DFT results

With AM05, we obtain for a neutral vacancy on the P sublattice (VP) (site 2 of 3) in GaAl5P6 (space group #115) (supercell size: 48 atoms, reference: pure elements) (remark: doubtful: it includes the strain energy of another functional's geometry) a defect formation energy of 4.1 eV.

With DFT (r2SCAN), we obtain for a neutral C-on-Al antisite in Ta5WAl2C4 (space group P-3m1) (48-atom cell, from the pure elements) a defect formation energy of 3.9 eV.

With DFT-PBEsol, we obtain for neutral interstitial N (N_i) in Ti2VMo5N4 (space group #25) (supercell size: 24 atoms, reference: pure elements) a defect formation energy of -3.1 eV.

With OFR2, we obtain for a neutral vacancy on the Sr sublattice (VSr) (site 1 of 2) in Sr5Cu2O8 (space group #139) (supercell size: 45 atoms, reference: pure elements) (remark: doubtful: it includes the strain energy of another functional's geometry) a defect formation energy of 6.2 eV.

With DFT (r2SCAN), we obtain for a neutral vacancy on the Si sublattice (VSi) in ScCu6Si2 (space group #123) (supercell size: 36 atoms, reference: pure elements) a defect formation energy of 1.7 eV.

With r2SCAN+SOC, we obtain for a neutral vacancy on the S sublattice (VS) (next to 6 Sr) in Sr2YS3 (space group #164) (supercell size: 24 atoms, reference: pure elements) (remark: doubtful: it includes the strain energy of another functional's geometry) a defect formation energy of 5.3 eV.

With PET-MAD-S 1.6 (machine-learned potential), we obtain for a neutral Zr antisite on the Zn site (ZrZn) in Zr2RuZn3 (space group #166) (supercell size: 24 atoms, reference: pure elements) a defect formation energy of 1.2 eV.

Calculations on a neutral vacancy on the Si sublattice (VSi) in Au5AgSi (space group #123) (supercell size: 28 atoms, reference: pure elements) with TM (remark: doubtful: it includes the strain energy of another functional's geometry) yield a defect formation energy of 1.1 eV.

With MACE-MPA-0 (machine-learned potential), we obtain for a neutral vacancy on the O sublattice (VO) (next to 2 Ge and 1 Sn) in HfSnGe2O8 (space group #12) (supercell size: 36 atoms, reference: pure elements) a defect formation energy of 3.9 eV.

Calculations on neutral interstitial Sb (Sb_i) in TlSbO3 (space group #148) (supercell size: 30 atoms, reference: pure elements) with DFT (LDA) (remark: doubtful: it includes the strain energy of another functional's geometry) yield a defect formation energy of 1.9 eV.

Calculations on a neutral Si antisite on the Mo site (SiMo) (site 1 of 2) in Nb2Mo3Si10 (space group #69) (supercell size: 45 atoms, reference: pure elements) with DFT (r2SCAN) yield a defect formation energy of 4.3 eV.

Calculations on a neutral vacancy on the Cd sublattice (VCd) (next to 2 Se and 2 Te) in Mg2Cd2SeTe3 (space group #25) (supercell size: 32 atoms, reference: pure elements) with hybrid DFT (HSE06) yield a defect formation energy of 2.9 eV.

Calculations on neutral N in an interstitial position (N_i) in MgIn5Se8 (space group #119) (supercell size: 28 atoms, reference: pure elements) with DFT (LDA) (remark: doubtful: it includes the strain energy of another functional's geometry) yield a defect formation energy of 1.7 eV.

Calculations on a neutral Te antisite on the Li site (TeLi) (6-fold site) in Li2MnTeO6 (space group #5) (supercell size: 30 atoms, reference: pure elements) with mBEEF (remark: doubtful: it includes the strain energy of another functional's geometry) yield a defect formation energy of 6.2 eV.

Calculations on a neutral vacancy on the Ni sublattice (VNi) (site 3 of 4) in Ni9InSn2 (space group #123) (supercell size: 48 atoms, reference: pure elements) with DFT (r2SCAN) yield a defect formation energy of 1.0 eV.

Calculations on neutral interstitial Ge (Ge_i) in NbGeAs (space group #129) (supercell size: 24 atoms, reference: pure elements) with hybrid DFT (HSE06) (remark: doubtful: it includes the strain energy of another functional's geometry) yield a defect formation energy of 5.8 eV.

With PET-OMat-S (machine-learned potential), we obtain for a neutral vacancy on the Pd sublattice (VPd) (9-fold site) in Pd2Si (space group #129) (Si-rich environment, 24 atoms per supercell) a defect formation energy of 0.9 eV.

Calculations on a neutral Hf vacancy (7-fold site) in Hf2BN (space group Cmcm) (32-atom cell, from the pure elements) with DFT (LDA) (remark: doubtful: it includes the strain energy of another functional's geometry) yield a defect formation energy of 5.0 eV.

With SevenNet-0 (machine-learned potential), we obtain for a neutral vacancy on the Cr sublattice (VCr) in CrPt6Sb (space group #123) (supercell size: 32 atoms, reference: pure elements) a defect formation energy of 1.2 eV.

Calculations on a neutral Hg vacancy (site 1 of 3) in CdHg3ZnTe5 (space group Cm) (30-atom cell, from the pure elements) with hybrid DFT (HSE06) (remark: doubtful: it includes the strain energy of another functional's geometry) yield a defect formation energy of 2.3 eV.

Calculations on a neutral vacancy on the Hf sublattice (VHf) (next to 5 S and 1 Se) in a sheet of Hf3S3Se2Te (supercell size: 27 atoms, reference: pure elements) with PET-OMAD-S (machine-learned potential) yield a defect formation energy of 6.3 eV.

With rVV10, we obtain for a neutral N vacancy in ThNAt (space group P4/nmm) (24-atom cell, from the pure elements) a defect formation energy of 4.7 eV.

With optB88-vdW, we obtain for a neutral Sn antisite on the Pt site (SnPt) (site 1 of 2) in TiSnPt2Se8 (space group #156) (supercell size: 36 atoms, reference: pure elements) (remark: doubtful: it includes the strain energy of another functional's geometry) a defect formation energy of 0.2 eV.

With DFT (r2SCAN), we obtain for a neutral Co vacancy in MoCoP (space group Pnma) (24-atom cell, from the pure elements) a defect formation energy of 1.2 eV.

Calculations on a neutral vacancy on the Pt sublattice (VPt) (next to 12 Pt) in Pt7Sn (space group #225) (Pt-rich environment, 32 atoms per supercell) with optB88-vdW (remark: doubtful: it includes the strain energy of another functional's geometry) yield a defect formation energy of 1.0 eV.

Calculations on a neutral vacancy on the Au sublattice (VAu) in Sr2Pt3AuSi4 (space group #115) (supercell size: 40 atoms, reference: pure elements) with DFT (r2SCAN) yield a defect formation energy of 1.0 eV.

With SevenNet-l3i5+D3(BJ) (machine-learned potential), we obtain for a neutral vacancy on the S sublattice (VS) (site 1 of 4) in Sn3PtS4Se4 (space group #6) (supercell size: 24 atoms, reference: pure elements) a defect formation energy of 1.6 eV.

With MACE-MPA-0 (machine-learned potential), we obtain for a neutral Cu vacancy in RbK4CuO2Se (space group P4/mmm) (36-atom cell, from the pure elements) a defect formation energy of 1.9 eV.

Calculations on a neutral Ag antisite on the Y site (AgY) in Y3Pd3Ag2 (space group #193) (supercell size: 32 atoms, reference: pure elements) with DFT-PBEsol yield a defect formation energy of 1.4 eV.

Calculations on a neutral vacancy on the Cr sublattice (v_Cr) (site 1 of 3) in V3Cr5 (space group #65) (V-rich environment, 32 atoms per supercell) with DFT (r2SCAN) yield a defect formation energy of 4.2 eV.

With hybrid DFT (HSE06), we obtain for neutral O in an interstitial position (O_i) in MgAu6In (space group #187) (supercell size: 24 atoms, reference: pure elements) (remark: doubtful: it includes the strain energy of another functional's geometry) a defect formation energy of 0.1 eV.

Calculations on a neutral Mg vacancy (site 4 of 7) in Mg14YSn (space group Amm2) (32-atom cell, from the pure elements) with optB88-vdW (remark: doubtful: it includes the strain energy of another functional's geometry) yield a defect formation energy of 0.9 eV.